Calculated properties

r2SCAN+D4 gives a neutral H interstitial in Ba3AgSb2O9 (P-3m1) (45-atom cell) (remark: doubtful: a missing or small moment may come from starting with too little spin, or none) a density of states within about 0.4 eV of the Fermi level of 0.190 states/eV per atom.
DFT (r2SCAN) gives a Br-for-Te substitution (site 1 of 4) in Cd7Se3Te4 (R3m) (1/12 substitution) a lattice constant a of 4.519 Å, a lattice constant c of 77.39 Å, a mean distance from the doped site to its 4 nearest neighbours of 2.939 Å and a change in volume per atom of 0.580 %.
DFT (r2SCAN) predicts that a Cl-for-N substitution (next to 5 Ti and 1 V) in Ti5VC3N3 (Pm) (1/6 substitution) has a density of states within about 0.4 eV of the Fermi level of 0.351 states/eV per atom.
DFT-PBEsol predicts that a Zn-for-Mg substitution (site 4 of 4) in Ca3Mg7Ag4 (C2/m) (1/21 substitution) has a density of states within about 0.4 eV of the Fermi level of 0.526 states/eV per atom.